Simulation summary

At the DFT (r2SCAN) level, BaNi2P2 (I4/mmm) shows an atomic volume of 18.4 A^3/atom.
As measured, LiInSe2 (Pna21) has a refractive index of 2.4758 (single crystal, at 600 nm, greatest principal value, as-grown crystal, n_Z). According to an independent-particle absorption spectrum (r²SCAN, shifted to G0W0's gap), chalcopyrite LISe (gap: G0W0, wavelength: 589, thickness: 500) has a calculated absorption onset relative to the band gap of 0.06 eV, a n at 589 nm of 2.36 and a birefringence Δn at 589 nm of 0.010.
According to DFT (r2SCAN), the (001) surface plane of Ag2CF6O2V (P-1) has a surface formation energy of 0.07 J m⁻².
At the hybrid DFT (HSE06) level, NdOSbV (P4/nmm) (remark: 4f levels left out) shows a calculated E_g^dir of 0.18 eV.
According to DFT (r2SCAN), MgHf2Ta2C2 (I4/mmm) has a ρ of 11.71 g/cm^3, a decomposition energy (negative if stable) of 49 meV/atom, a cohesive energy E_c of 7.11 eV atom⁻¹ and a density of states at the Fermi level of 0.51 per eV per atom.
At the DFT (r2SCAN) level, Ca3N2 (I4/m) (remark: the magnetic order is undecided) shows a net magnetization of 0.04 μ_B/atom.
At the a test of r²SCAN's magnetic order (no splitting calculated) level, CrNdS3 (Pnma) shows an average altermagnetic spin splitting (HSE06) of 0.000 eV.
According to DFT (r2SCAN), Li6Ni2CuN3 (P-31m) (remark: the magnetic order is undecided) has a largest local moment of 0.16 μ_B, a saturation magnetisation μ_0M_s of 0.04 T, a modulus of the electron spin polarization P(E_F) of 11 % and a FM stabilisation energy against the most favourable competing order of 0.0 meV per magnetic atom.
Experimentally, SrC2 (I4/mmm) has a density of 3.19 g/cm³ (pycnometry). According to DFT (PBEsol), strontium dicarbide (Pa-3) has a ρ of 3.27 g/cm^3 and a decomposition energy (negative if stable) of 206 meV/atom.
According to DFT (r2SCAN), CuMgMo2N3 (Pm) has a formation enthalpy of -0.71 eV atom⁻¹.
According to AFQMC on cohesion (against r²SCAN+rVV10), tritin tetroxide (C2/m) has a change in cohesive energy on going from DFT to auxiliary-field QMC of -0.10 eV atom⁻¹.
At the DFT (r2SCAN) level, BiLaSiV3 (Amm2) shows an atomic volume of 20.6 A^3/atom.
According to r²SCAN+rVV10, Mn2S4V (P2_1/m) has a largest local moment of 4.13 μ_B, a saturation magnetisation μ_0M_s of 0.00 T, a modulus of the electron spin polarization P(E_F) of 0.00 % and a FM stabilisation energy against the most favourable competing order of -65 meV per magnetic atom.
At the r²SCAN+rVV10 level, Hg3MgTe4 (P-43m) shows a ρ of 6.86 g/cm^3, a decomposition energy (negative if stable) of 13 meV/atom and a cohesive energy E_c of 2.12 eV atom⁻¹.
According to DFT (r2SCAN), the (11-20) surface plane of ε-tantalum mononitride (P-62m) has a surface formation energy of 2.90 J m⁻².
According to vdW-DF3-opt2, LaBiOS2 (P4/nmm) has a ρ of 6.26 g/cm^3 and a decomposition energy (negative if stable) of 2 meV/atom.
At the DFT (r2SCAN) level, As3Cd4Tl (R-3m) shows a formation enthalpy of -0.16 eV atom⁻¹.
At the r²SCAN+U level, Cu4FeGa3O11Rh2 (P3m1) shows an incompressibility of 184 GPa.
According to DFT (r2SCAN), BaZnTi2N4 (Pmma) has an atomic volume of 14.8 A^3/atom.
At the DFT (r2SCAN) level, CInLu3 (Cmcm) shows a net magnetization of 0.19 μ_B/atom.
According to r²SCAN+U+rVV10, CuFe2O2F4 (P42/mnm) has a net magnetization of 0.00 μ_B/atom.
According to DFT (r2SCAN), WNF (P4/nmm) has a formation enthalpy of -1.16 eV atom⁻¹.
At the r²SCAN+rVV10 level, Bi5ScSn3 (P1) shows a formation enthalpy of -0.13 eV atom⁻¹.
At the DFT (r2SCAN) level, B3Ba2ClO9Sr3 (C222_1) shows an atomic volume of 15.7 A^3/atom.
At the r²SCAN+U level, GdNiO2 (C2/m) (remark: not an altermagnet) shows a degree of spin polarisation of a current flowing in the best direction of 0.00 %, a maximum altermagnetic spin splitting of 0.00 eV and an average AM spin splitting of 0.000 eV.
According to DFT (r2SCAN), the (114) surface plane of BeO8PdW2 (P4_2/m) has a surface formation energy of 0.48 J m⁻².
According to DFT (r2SCAN), Ca5GeP2 (C2) has a formation enthalpy of -1.08 eV atom⁻¹.
According to r²SCAN+U, Fe2O5SiSr (P4/nmm) has a formation enthalpy of -2.27 eV atom⁻¹.
At the r²SCAN+rVV10 level, O7Ru2S (P-1) shows an atomic volume of 11.4 A^3/atom.
At the r²SCAN+rVV10 level, Ge2MnNiTi2 (Pmn2_1) shows a ρ of 6.90 g/cm^3, a decomposition energy (negative if stable) of 58 meV/atom, a cohesive energy E_c of 5.01 eV atom⁻¹ and a density of states at the Fermi level of 0.48 per eV per atom.
At the DFT (r2SCAN) level, Mn2PtRh (Pmmm) shows an atomic volume of 14.2 A^3/atom.
According to hybrid DFT (HSE06), O6PtY2Zr (Cm) has a calculated bandgap of 3.25 eV.